Calculated properties

Crystal & Space group & System & Theory & Remark & Formation energy [eV] \\
\hline
La3Co2Sn7 & P2/m & neutral Sn vacancy (site 1 of 4), 24-atom cell, from the pure elements & LDA & doubtful: it includes the strain energy of another functional's geometry & 1.47 \\
Ti5NbCN5 & P3m1 & neutral Ti vacancy (site 5 of 5), 48-atom cell, from the pure elements & r²SCAN & - & 3.04 \\
Fe$_6$ZnInN$_2$ & No. 225 & neutral In monovacancy (V$_{\mathrm{In}}$), 40-atom cell, from the pure elements & r²SCAN & doubtful: it includes the strain energy of another functional's geometry & 1.03 \\
AuHf & No. 129 & neutral H interstitial defect (H$_{\mathrm{i}}$), 32-atom cell, from the pure elements & MACE-MPA-0 (machine-learned potential) & - & -0.66 \\
KNa$_2$YCl$_6$ & No. 146 & neutral Cl monovacancy (V$_{\mathrm{Cl}}$) (site 1 of 2), 30-atom cell, from the pure elements & r²SCAN & - & 4.87 \\
NiZnAs & No. 216 & neutral As monovacancy (V$_{\mathrm{As}}$), 24-atom cell, from the pure elements & HSE06 & doubtful: it includes the strain energy of another functional's geometry & 2.50 \\
BaAuAl$_6$ & No. 123 & neutral Au-on-Al antisite defect (Au$_{\mathrm{Al}}$) (5-fold site), 32-atom cell, from the pure elements & r2SCAN+SOC & - & -1.31 \\
Ruddlesden-Popper K$_3$Cu$_2$F$_7$ & - & neutral K monovacancy (V$_{\mathrm{K}}$) (12-fold site), 24-atom cell, from the pure elements & r²SCAN & - & 4.59 \\
La$_9$ScSn$_2$ & No. 123 & neutral La monovacancy (V$_{\mathrm{La}}$) (site 1 of 4), 24-atom cell, from the pure elements & LDA & doubtful: it includes the strain energy of another functional's geometry & 1.51 \\
TiSn$_4$S$_9$Se & No. 1 & neutral S monovacancy (V$_{\mathrm{S}}$) (site 6 of 9), 30-atom cell, from the pure elements & rVV10 & - & 1.54 \\
LaZn5Ga7 & C2 & neutral La-on-Ga antisite (next to 7 Ga, 1 La and 6 Zn), 26-atom cell, from the pure elements & PET-OMAD-S (machine-learned potential) & - & -0.63 \\
BaPtN & No. 131 & neutral Pt monovacancy (V$_{\mathrm{Pt}}$), 24-atom cell, from the pure elements & AM05 & doubtful: it includes the strain energy of another functional's geometry & 2.55 \\
Ba2LaCu5S6 & C2/m & neutral Cu vacancy (next to 1 Cu and 4 S), 42-atom cell, from the pure elements & PET-OMat-S (machine-learned potential) & doubtful: a label or description may not fit the structure that was computed & -0.08 \\
chromium selenide bromide (CrSeBr) & No. 156 & neutral Se monovacancy (V$_{\mathrm{Se}}$), 27-atom cell, from the pure elements & PET-OMat-S (machine-learned potential) & doubtful: it includes the strain energy of another functional's geometry & 2.47 \\
TaSi$_7$C$_8$ & No. 8 & neutral Si-on-C antisite defect (Si$_{\mathrm{C}}$) (site 2 of 8), 32-atom cell, from the pure elements & r²SCAN & - & 4.19 \\
HfZr$_2$B$_6$ & No. 162 & neutral B monovacancy (V$_{\mathrm{B}}$), 27-atom cell, from the pure elements & r2SCAN+SOC & doubtful: it includes the strain energy of another functional's geometry & 3.54 \\
B$_4$PAs$_2$Sb & No. 8 & neutral B monovacancy (V$_{\mathrm{B}}$) (next to 1 As, 2 P and 1 Sb), 48-atom cell, from the pure elements & PBEsol+D3(BJ) & doubtful: it includes the strain energy of another functional's geometry & 2.21 \\
In$_2$BPAs$_2$ & No. 44 & neutral As-on-P antisite defect (As$_{\mathrm{P}}$), 30-atom cell, from the pure elements & PET-MAD-S 1.6 (machine-learned potential) & - & 0.00 \\
Ca$_2$Rh$_3$Al & No. 166 & neutral Al monovacancy (V$_{\mathrm{Al}}$), 24-atom cell, from the pure elements & PET-OMat-S (machine-learned potential) & - & 2.95 \\
InGa4AlSb6 & P2 & neutral In interstitial, 24-atom cell, from the pure elements & AM05 & doubtful: it includes the strain energy of another functional's geometry & 1.89 \\
ScAu$_4$Zn$_3$ & No. 123 & neutral Sc-on-Au antisite defect (Sc$_{\mathrm{Au}}$), 32-atom cell, from the pure elements & PET-OMAD-S (machine-learned potential) & - & -0.16 \\
HgZn3S2Se2 & P3m1 & neutral Hg vacancy (next to 4 Se), 48-atom cell, from the pure elements & PET-OMat-S (machine-learned potential) & - & 0.91 \\
Ba$_3$MgFe$_2$O$_9$ & No. 164 & neutral O monovacancy (V$_{\mathrm{O}}$) (next to 2 Fe), 30-atom cell, from the pure elements & PBEsol & - & 1.37 \\
gallium oxide (Ga$_2$O$_3$) & No. 194 & neutral F interstitial defect (F$_{\mathrm{i}}$), 40-atom cell, O-rich & HSE06 & - & 1.95 \\
Cs$_2$NaMnH$_6$ & No. 164 & neutral Mn monovacancy (V$_{\mathrm{Mn}}$), 60-atom cell, from the pure elements & PBEsol & - & 2.01 \\
MgLa$_2$GeO$_6$ & No. 148 & neutral O monovacancy (V$_{\mathrm{O}}$), 30-atom cell, from the pure elements & PBEsol & - & 5.14 \\
Cs$_3$GeF$_7$ & No. 127 & neutral Cs monovacancy (V$_{\mathrm{Cs}}$) (10-fold site), 44-atom cell, from the pure elements & PBEsol & - & 5.73 \\
Zn$_7$Al & No. 225 & neutral Al monovacancy (V$_{\mathrm{Al}}$), 32-atom cell, Al-rich & PET-OMAD-S (machine-learned potential) & - & 0.44 \\
Y$_2$PdGa$_7$ & No. 115 & neutral Ga-on-Y antisite defect (Ga$_{\mathrm{Y}}$), 30-atom cell, from the pure elements & PBEsol & doubtful: the cell's symmetry or starting geometry may have kept it from a lower structure & 2.66 \\
Ca$_2$PdAu & No. 123 & neutral H interstitial defect (H$_{\mathrm{i}}$), 32-atom cell, from the pure elements & optB88-vdW & doubtful: it includes the strain energy of another functional's geometry & -0.22 \\
gamma-potassium carbonate & - & neutral C monovacancy (V$_{\mathrm{C}}$), 24-atom cell, from the pure elements & vdW-DF-cx & doubtful: it includes the strain energy of another functional's geometry & 6.47 \\
SrCrF4 & I4/mcm & neutral Sr interstitial, 24-atom cell, from the pure elements & PBEsol & - & 1.69 \\